1. La2Ni2SnSiN2 (P4mm, No. 99): WC volume 16.5 Å³/atom
2. inverse perovskite Ti3InN: PET-OMAD-S (machine-learned potential) formation energy -1.01 eV/atom
3. MnAl4 (I4/m, No. 87): PET-OMat-S (machine-learned potential) shear modulus (Hill average) 53.43 GPa, Young's modulus (Hill average) 134.1 GPa, elastic constant C11 169.3 GPa, elastic constant C12 56.72 GPa, elastic constant C13 57.45 GPa, elastic constant C33 140.9 GPa
4. Mo3AlC2 (P63/mmc), on the lattice of Mo3GaC2: LDA (VWN) density of states within about 0.4 eV of the Fermi level 0.709 states/eV per atom
5. FeNiAs (P-62m, No. 189), parallel spin configuration: DFT (r2SCAN) computed band gap 0.00 eV
6. copper aluminum ditelluride (CuAlTe2) (Pmm2, No. 25): WC (remark: doubtful: it includes the strain energy of another functional's geometry) energy relative to the I-42d order 6.177 meV/atom
7. Ba4NiBiO8 (Cmmm, No. 65), ε_[001] = +4.5%, uniaxial: PBEsol+DMFT largest lasting moment of a d shell in the paramagnet 0.702 μB, largest instantaneous moment of a d shell 1.327 μB, mass enhancement of the quasiparticles 3.218
8. Sc3HfZn4 (P4/mmm, No. 123): hybrid DFT (HSE06) lowest optical phonon at the zone centre (negative if imaginary) 75.02 cm⁻¹
9. barium manganese tungstate (Ba2MnWO6) (I4/mmm, No. 139): DFT-PBEsol (remark: not the ground state) bulk modulus 113 GPa
10. Mo5Ru3Ni2 (Cm, No. 8), 10 GPa: DFT (r2SCAN) lattice constant a 9.892 Å, lattice constant b 2.673 Å, lattice constant c 10.25 Å, density 11.06 g/cm³, mean distance to the nearest neighbour 2.559 Å, shortest distance from Ni to its first shell of neighbours 2.489 Å
11. Co2V2Se3S3 (Pm, No. 6): MACE-MPA-0 (machine-learned potential) volume 16.9 Å³/atom
12. Mo2SnSe6 (Cm, No. 8), (001) in-plane biaxial strain of -0.8%: r2SCAN+D3(BJ) volume 22.1 Å³/atom